Simulation summary

1. monoclinic K2HgSeTe [#11], S atom occupying a Se lattice site, substitution level 1/6: HSE06 unit cell dimension a 8.485 Å, length of lattice vector b 4.561 Å, lattice parameter c 10.38 Å, average distance from the impurity site to its closest neighbour 2.405 Å, relative change in mean atomic volume -0.857 %